First-principles data

Compound; Symmetry; System; Functional; Remark; Result
trigonal MnFe₃Se₄F₄; P3m1, trigonal; -; HSE06 hybrid DFT; -; largest spin moment on one atom 4.283 μB
Ti2Bi; I4/mmm; -; HSE06 hybrid DFT; doubtful: it includes the strain energy of another functional's geometry; formation energy -0.19 eV/atom
Y3Zn2Si4; C2/m; (010) surface, 8.1 Å film; r2SCAN meta-GGA; -; surface energy 1.31 J/m2
orthorhombic ordered InSe₀.₇₅S₀.₂₅; Imm2, orthorhombic; neutral antisite sulfur on the selenium sublattice (site 1 of 3), 32 atoms/cell; HISS; -; "calculated widest gap near the Fermi level 1.605 eV; calculated gap between filled and empty levels 1.605 eV"